Calculated properties

formula & system & method & remark & result \\
\hline
the reaction CH3OH* → CH3O* + H* on Mo(110) & - & r2SCAN+rVV10//rev-vdW-DF2 & the same calculation in rev-vdW-DF2 missed its lab check & forward barrier E$_{a}$,fwd, referenced to the adsorbed reactant 0.25 eV; saddle-point energy with respect to the gaseous reactant -0.72 eV \\
SiClCH2CHCH2* → CH2CHCH2* + SiCl* on Ni/Si-terminated NiSi(111) & - & rev-vdW-DF2 & this method missed its lab check; the surface itself rearranges & forward barrier E$_{a}$,fwd, referenced to the adsorbed reactant 0.98 eV \\
reaction Ru(C6H6)(chd)* → Ru(C6H6)* + chd* on Ru(0001) precovered with 5.0 O per nm² & 1.59 nm² cell, chd: 1,3-cyclohexadiene & r2SCAN+rVV10//rev-vdW-DF2 & the same calculation in rev-vdW-DF2 missed its lab check on clean surfaces' barriers; the path may rise further; only an estimate, as no saddle converged & forward barrier E$_{a}$,fwd, referenced to the adsorbed reactant 1.23 eV \\
the reaction CHCHCHCHCHCH* → CHCHCHCHCHC* + H* on Rh(111) & - & RPBE//rev-vdW-DF2 & - & forward barrier E$_{a}$,fwd, referenced to the adsorbed reactant 0.48 eV \\
reaction NO* → N* + O* on Sc/Si-terminated ScSi(010) (axes c < a < b) & - & rev-vdW-DF2 & this method missed its lab check & forward barrier E$_{a}$,fwd, referenced to the adsorbed reactant 0.00 eV \\
elementary step CH$_{3}$C(CH$_{3}$)NH* + * → CH$_{3}$C(CH$_{3}$)N* + H* on Mo$_{3}$Si(110) with Si termination & - & RPBE//rev-vdW-DF2 & - & forward barrier E$_{a}$,fwd, referenced to the adsorbed reactant 1.01 eV; saddle-point energy with respect to the gaseous reactant 0.74 eV \\
SiF$_{3}$* dissociation to SiF$_{2}$* + F* at the (111) surface of iridium & - & RPBE//rev-vdW-DF2 & - & forward barrier E$_{a}$,fwd, referenced to the adsorbed reactant 1.69 eV \\
reaction AlH(iPr-amd)* → Al(iPr-amd)* + H* on Co(0001) & iPr-amd: N,N'-diisopropylacetamidinate & rev-vdW-DF2 & this method missed its lab check & forward barrier E$_{a}$,fwd, referenced to the adsorbed reactant 0.20 eV \\
dissociation of adsorbed Ti(NH$_{3}$)F$_{4}$ into adsorbed Ti(NH$_{3}$)F$_{3}$ and F on the N/Ti-terminated TiN(100) surface & - & rev-vdW-DF2 & this method missed its lab check & forward barrier E$_{a}$,fwd, referenced to the adsorbed reactant 1.47 eV \\
the reaction CH3CH2CH3* → CH3CH2CH2* + H* on Mo/Si-terminated tetragonal MoSi2(110) & - & optB88-vdW//rev-vdW-DF2 & the same calculation in rev-vdW-DF2 missed its lab check & forward barrier E$_{a}$,fwd, referenced to the adsorbed reactant 1.08 eV; saddle-point energy with respect to the gaseous reactant 0.53 eV \\
the reaction Ti(CH3NCH2)* → Ti* + CH3NCH2* on Al-terminated Al3Ti(110) & - & RPBE//rev-vdW-DF2 & - & forward barrier E$_{a}$,fwd, referenced to the adsorbed reactant 1.50 eV \\
the reaction Al(iPr-amd)Cl* → Al(iPr-amd)* + Cl* on Al/Co-terminated CoAl(110) & iPr-amd: N,N'-diisopropylacetamidinate & optB88-vdW//rev-vdW-DF2 & the same calculation in rev-vdW-DF2 missed its lab check; the program warned about an electronic state & forward barrier E$_{a}$,fwd, referenced to the adsorbed reactant 0.16 eV \\
the reaction CHNH2* → CHNH* + H* on N-terminated ε-TaN(10-11) & - & r2SCAN+rVV10//rev-vdW-DF2 & the same calculation in rev-vdW-DF2 missed its lab check & forward barrier E$_{a}$,fwd, referenced to the adsorbed reactant 0.76 eV \\
the reaction cyclo[CH2CH2CHCHCH]* → CpH* + H* on Si-terminated MnP-type RhSi(011) (axes b < a < c) & - & optB88-vdW//rev-vdW-DF2 & the same calculation in rev-vdW-DF2 missed its lab check & forward barrier E$_{a}$,fwd, referenced to the adsorbed reactant 0.83 eV \\
reaction Al(N(CH3)2)(iPr-amd)* → Al(N(CH3)2)* + iPr-amd* on Al-terminated θ-CuAl2(001) & iPr-amd: N,N'-diisopropylacetamidinate & rev-vdW-DF2 & this method missed its lab check; the surface itself rearranges; only an estimate, as no saddle converged & forward barrier E$_{a}$,fwd, referenced to the adsorbed reactant 1.22 eV \\
formation of 2 SiH$_{2}$* from SiH$_{2}$SiH$_{2}$* on the Ru/Si termination of CsCl-type RuSi(110) & - & r2SCAN+rVV10//rev-vdW-DF2 & the same calculation in rev-vdW-DF2 missed its lab check; a bond is so stretched that an adsorbate may be little more than its pieces & forward barrier E$_{a}$,fwd, referenced to the adsorbed reactant 0.60 eV \\